Calculated properties

Calculations on ZrTi3O8 (space group Pc) with HSE06 (remark: without LO-TO splitting) yield a maximum zone-center phonon frequency (no LO-TO splitting) of 866 cm^-1.

Calculations on Ca5VO6 (space group C2/m) with r²SCAN+U yield a density ρ of 3.68 g/cm3 and a formation energy with respect to competing phases of 28 meV/atom.